First-principles data

compound & space group & case & method & remark & result & measured \\
\hline
Pt4CuAuIn2 & P4/nmm & 2 + 2 superlattice & TM & - & computed E$_{gap}$ 0.0 eV & - \\
orthorhombic MoWGe$_{4}$ & Cmme & superlattice with 2/2 periodicity & r2SCAN & - & D(E) averaged from about 0.4 eV below to about 0.4 eV above E$_{F}$ 0.216 states/eV per atom & - \\
Ti2Zn3Rh3 & R-3m & 1 + 1 superlattice & HSE06 & - & D(E) averaged from about 0.4 eV below to about 0.4 eV above E$_{F}$ 0.549 states/eV per atom & - \\
ZnSnO$_{3}$ & - & 2D form, parallel-stacked bilayer with O directly above non-interfacial O & r2SCAN+D3(BJ) & - & a-axis length 3.250 Å; ⟨d$_{NN}$⟩ 2.015 Å; thickness t measured between outermost atomic centres 11.19 Å; center-to-center interlayer distance 6.848 Å & - \\
trigonal CaSn$_{2}$S$_{3}$ & P$\bar{3}$m1 & - & PET-MAD-S 1.6 (machine-learned potential) & - & ΔH$_{f}$ -1.1 eV/atom & - \\
Ge$_{2}$SeTe & - & 2D form & HSE06 & doubtful & E$_{vac}$ − E$_{CBM}$ 3.2 eV & - \\
monoclinic Cu$_{2}$C$_{2}$N$_{2}$SeS & Pc & superlattice with 2/2 periodicity & PBEsol & - & average volume per atom 18 Å³ per atom & - \\
trigonal Mn$_{2}$Co$_{2}$SiGe & P$\bar{3}$m1 & superlattice with 2/2 periodicity & r2SCAN & doubtful & average volume per atom 12 Å³ per atom & - \\
rhombohedral NbSe$_{2}$H & R3m & - & SevenNet-0+D3(BJ) (machine-learned potential) & - & C44 10.36 GPa; ω$_{max}$(Γ) of the simulation cell 791.3 cm^-1; Hill-averaged Poisson ratio 0.376 & - \\
tetragonal Fe$_{2}$PtPdSi$_{2}$ & P4mm & - & WC & - & total magnetic moment per atom 0.6 μB/atom & - \\
ThSi2-type USi$_{2}$ & - & - & r2SCAN & - & C33 237.4 GPa; C44 82.88 GPa; Hill-averaged Poisson ratio 0.277; longitudinal acoustic velocity (polycrystalline average) 5.171 km s⁻¹; isotropic aggregate V$_{S}$ 2.873 km s⁻¹; Debye temperature derived from elastic moduli 366.7 K & - \\
CdO & Fm-3m & - & r2SCAN & - & a-axis length 4.706 Å; density ρ 8.184 g/cm^3; ⟨d$_{NN}$⟩ 2.353 Å; average distance from Cd to its 6 nearest neighbors 2.353 Å & a = 4.7 Å, density 8.15 g/cm³ (293 K, crystalline) \\
tetragonal NbZn$_{2}$Tl & P4/mmm & - & r2SCAN & - & D(E) averaged from about 0.4 eV below to about 0.4 eV above E$_{F}$ 0.257 states/eV per atom & - \\
NbN & P-62m & - & SCAN+rVV10 & - & computed E$_{gap}$ 0.0 eV & NbN (δ, cubic, Fm-3m): band gap 0 eV (a metal, no gap) \\
monoclinic HfTiZr$_{2}$S$_{2}$Se$_{6}$ & Pm & superlattice with 1/1 periodicity & r2SCAN+D3(BJ) & - & ΔH$_{f}$ -1.6 eV/atom & - \\
hexagonal BiSeI & P6$_{3}$mc & - & rev-vdW-DF2 & - & bulk modulus K 22 GPa & - \\